First-principles data

SCAN run on hexagonal LiZnSb(10-10) slab (P6_3mc, #186), 15.5 Å slab (remark: doubtful: it includes the strain energy of another functional's geometry) finished: surface energy γ = 0.86 J/m^2
SevenNet-0 (machine-learned potential) run on Mg2Cd(001) slab (Cmcm, #63), 12.6 Å slab finished: surface energy γ = 0.49 J/m^2
PET-MAD-S 1.6 (machine-learned potential) run on Ti3MoSi2C6(100) slab (C2, #5), 14.5 Å slab finished: surface energy γ = 1.79 J/m^2
MACE-MPA-0 (machine-learned potential) run on beta-TaNO(001) slab (P2_1/c, #14), 5.1 Å slab finished: surface energy γ = 1.23 J/m^2
PET-OMat-S (machine-learned potential) run on TiCuAl2(100) slab (Imm2, #44), 5.5 Å slab finished: surface energy γ = 1.31 J/m^2
GGA-PBEsol run on TiN(110) slab, 7.5 Å slab (remark: doubtful: it includes the strain energy of another functional's geometry) finished: surface energy γ = 3.00 J/m^2
PET-OMat-S (machine-learned potential) run on LuF3(10-10) slab (P-3m1, #164), 6.6 Å slab finished: surface energy γ = 0.31 J/m^2
SevenNet-l3i5 (machine-learned potential) run on TiSi(010) slab (Cmmm, #65), 6.3 Å slab finished: surface energy γ = 1.17 J/m^2
GGA-PBE run on VNiSi(110) slab (F-43m, #216), 3.8 Å slab (remark: doubtful: it includes the strain energy of another functional's geometry) finished: surface energy γ = 2.12 J/m^2
PET-OMat-S (machine-learned potential) run on SrLaPd4As4 (C2/m), (010) surface, 4.3 Å film finished: surface energy γ = 0.72 J/m^2
MACE-MPA-0 (machine-learned potential) run on hexagonal Ni3N(11-20) slab, 6.9 Å slab finished: surface energy γ = 2.13 J/m^2
PET-OMAD-S (machine-learned potential) run on InAl2As2Sb(100) slab (Imm2, #44), 8.4 Å slab finished: surface energy γ = 0.59 J/m^2
vdW-DF-cx run on HfTiO4(010) slab (P2_12_12, #18), 10.1 Å slab (remark: doubtful: it includes the strain energy of another functional's geometry) finished: surface energy γ = 1.53 J/m^2
r²SCAN+rVV10 run on LaCu2Si2(100) slab (I4/mmm, #139), 4.1 Å slab (remark: doubtful: it includes the strain energy of another functional's geometry) finished: surface energy γ = 1.67 J/m^2
PET-OMat-S (machine-learned potential) run on NiPd(11-20) slab (R-3m, #166), 7.9 Å slab finished: surface energy γ = 1.74 J/m^2
PET-MAD-S 1.6 (machine-learned potential) run on WC-type NbN (P-6m2), (11-20) surface, 8.9 Å film finished: surface energy γ = 3.30 J/m^2
DFT-LDA run on B1 CdO(001) slab, 11.6 Å slab finished: surface energy γ = 0.82 J/m^2 [observed: CdO (Fm-3m): mean surface energy = 0.5 J/m² (rough surface enthalpy from heat of dissolution of powder, heat of solution calorimetry)]
PBE+D3(BJ) run on rhombohedral Bi (R-3m), (11-20) surface, 6.8 Å film (remark: doubtful: it includes the strain energy of another functional's geometry) finished: surface energy γ = 0.65 J/m^2 [observed: Bi (phase not stated): mean surface energy = 0.55 J/m² (523 K)]
GGA-PBE run on Rh2P(111) slab (Fm-3m, #225), 15.8 Å slab (remark: doubtful: it includes the strain energy of another functional's geometry) finished: surface energy γ = 1.48 J/m^2
GGA-PBE run on SrCu2O3(100) slab (Pmmn, #59), 4.0 Å slab finished: surface energy γ = 0.81 J/m^2
WC run on InGaSbBi(11-20) slab (R3m, #160), 9.1 Å slab (remark: doubtful: it includes the strain energy of another functional's geometry) finished: surface energy γ = 0.36 J/m^2
GGA-PBE run on Ni2GeSi (Pmc21), (010) surface, 5.6 Å film (remark: doubtful: it includes the strain energy of another functional's geometry) finished: surface energy γ = 1.89 J/m^2
SevenNet-l3i5 (machine-learned potential) run on CrMnAs2(010) slab (Pmc2_1, #26), 6.1 Å slab finished: surface energy γ = 1.61 J/m^2
PET-MAD-S 1.6 (machine-learned potential) run on AuCd-type MoPt(100) slab, 6.7 Å slab finished: surface energy γ = 2.58 J/m^2